{"compound": "Cs4Cu2PdS6", "space_group": "C2/m", "system": "temperature: 800", "method": "PET-MAD, by classical dynamics", "mean linear thermal expansion from 300 K to 800 K in dynamics under a universal potential [10⁻⁶/K]": 31.1}